Computed values

Task: estimate the transition-state theory on rev-vdW-DF2//r²SCAN+rVV10 result for GaCl3 adsorbed on amorphous HfO2 with 6.7 OH per 100 Å² of surface (supercell area of 1.19 nm²) (remark: not checked against measurements; includes a surface proton's move; one patch of a glass that a learned potential made).
Answer: molecular desorption activation energy from the local Arrhenius slope at 250 °C 1.96 eV, base-10 logarithm of the rate constant for desorption of the intact molecule in s⁻¹ at 150 °C -6.0, base-10 logarithm of the rate constant for desorption of the intact molecule in s⁻¹ at 250 °C -1.5, base-10 logarithm of the rate constant for desorption of the intact molecule in s⁻¹ at 350 °C 1.5 and base-10 logarithm of the rate constant for desorption of the intact molecule in s⁻¹ at 450 °C 3.6

Task: estimate the transition-state theory on ωB97M-V//r²SCAN+rVV10 result for (cyclopentadienyl)tris(dimethylamido)hafnium adsorbed on a full inhibitor layer of (dimethylamino)dimethyl(octyl)silane (bound by SiMe2(nOct)(NMe2) + H* → SiC10H23* + C2H7N; 2.8 per nm²) on amorphous SiO2 with 4.1 OH per 100 Å² of surface (supercell area of 1.45 nm²) (remark: not checked against measurements; one patch of a glass that a learned potential made; the slab has a lower form; with estimated vibrations).
Answer: molecular desorption activation energy from the local Arrhenius slope at 250 °C 1.13 eV, base-10 logarithm of the rate constant for desorption of the intact molecule in s⁻¹ at 150 °C 5.7, base-10 logarithm of the rate constant for desorption of the intact molecule in s⁻¹ at 250 °C 8.3 and base-10 logarithm of the rate constant for desorption of the intact molecule in s⁻¹ at 350 °C 10.0

Task: estimate the transition-state theory on r²SCAN+rVV10 result for tricarbonyl(trimethylenemethane)ruthenium adsorbed on a full inhibitor layer of thiophene (bound by thiophene → C4H3S* + ½ H2; 4.7 per nm²) on bare Cu(111) (1.48 nm² cell) (remark: not checked against measurements; with estimated vibrations).
Answer: molecular desorption activation energy from the local Arrhenius slope at 250 °C 0.48 eV, log10 A (s⁻¹), molecular desorption, 250 °C 17.6, base-10 logarithm of the rate constant for desorption of the intact molecule in s⁻¹ at 150 °C 11.8 and base-10 logarithm of the rate constant for desorption of the intact molecule in s⁻¹ at 250 °C 12.9

Q: What does transition-state theory on HSE06-D3(BJ)//r²SCAN+rVV10 give for tricarbonyl(trimethylenemethane)ruthenium adsorbed on a full inhibitor layer of pinacolborane (bound by HBpin + H* → BC6H12O2* + H2; 1.7 per nm²), less one molecule per cell, on a-Si3N4 with 4.3 NH2/nm² and 4.3 NH/nm² (supercell area of 1.16 nm²) (remark: not checked against measurements; one patch of a glass that a learned potential made; the slab has a lower form; with estimated vibrations)?
A: The molecular desorption activation energy from the local Arrhenius slope at 250 °C is 0.77 eV, the base-10 logarithm of the rate constant for desorption of the intact molecule in s⁻¹ at 150 °C is 8.4, the base-10 logarithm of the rate constant for desorption of the intact molecule in s⁻¹ at 250 °C is 10.2 and the base-10 logarithm of the rate constant for desorption of the intact molecule in s⁻¹ at 350 °C is 11.3.